DFT results

Calculations on Rb3Pa2PuO9 in P-3m1 with r2SCAN shifted to the HSE06 gap yield a refractive index at 589 nm (across c) of 2.09 and a refractive index at 589 nm (along c) of 2.10.

With r2SCAN shifted to the HSE06 gap, we obtain for monoclinic KCu2(SO4)2(OH)2 in No. 12 a refractive index at 589 nm (at 22° from c) of 1.78, a refractive index at 589 nm (at 48° from a) of 2.20 and a refractive index at 589 nm (at 14° from b) of 2.70.

Calculations on orthorhombic AgScSnSeS2 in No. 63 with r2SCAN shifted to the HSE06 gap yield a refractive index at 589 nm (along a) of 4.49, a refractive index at 589 nm (along b) of 5.11 and a refractive index at 589 nm (along c) of 3.75.

Calculations on monoclinic Na2AcNpCl8 in No. 10 with r2SCAN+rVV10 shifted to the HSE06 gap yield a refractive index at 589 nm (at 10° from a) of 1.74, a refractive index at 589 nm (at 10° from c) of 1.76 and a refractive index at 589 nm (along b) of 1.76.

Calculations on triclinic ZrSe2IBr in No. 2 with r2SCAN+rVV10 shifted to the HSE06 gap yield a refractive index at 589 nm (at 7° from c) of 2.76, a refractive index at 589 nm (at 35° from b) of 2.83 and a refractive index at 589 nm (at 58° from a) of 3.01.

With r2SCAN shifted to the HSE06 gap, we obtain for Ba2Pb2Cu2TaO8Cl in P4/mmm a refractive index at 589 nm (across c) of 2.51 and a refractive index at 589 nm (along c) of 2.17.

Calculations on trigonal HfVCl6 in No. 163 with r2SCAN+U+rVV10 shifted to the HSE06 gap yield a refractive index at 589 nm (across c) of 1.99 and a refractive index at 589 nm (along c) of 1.91.

Calculations on monoclinic C17H16O in No. 4 with r2SCAN+rVV10 shifted to the HSE06 gap yield a refractive index at 589 nm (along b) of 1.76, a refractive index at 589 nm (perpendicular to the bc plane) of 1.78 and a refractive index at 589 nm (along c) of 2.07.

Calculations on trigonal CsLiTcI6 in No. 149 with r2SCAN+rVV10 shifted to the HSE06 gap yield a refractive index at 589 nm (across c) of 3.12 and a refractive index at 589 nm (along c) of 2.46.

With r2SCAN shifted to the HSE06 gap, we obtain for Cr2S3 in P-1 a refractive index at 589 nm (at 24° from c) of 3.75, a refractive index at 589 nm (at 14° from b) of 3.84 and a refractive index at 589 nm (at 35° from a) of 4.14.

Calculations on orthorhombic BaTb2O4 in No. 62 with r2SCAN shifted to the HSE06 gap yield a refractive index at 589 nm (along a) of 1.98, a refractive index at 589 nm (along b) of 2.01 and a refractive index at 589 nm (along c) of 1.99.

With r2SCAN+U shifted to the HSE06 gap, we obtain for tetragonal Mg6NiMnO8 in No. 123 a refractive index at 589 nm (across c) of 1.83 and a refractive index at 589 nm (along c) of 1.80.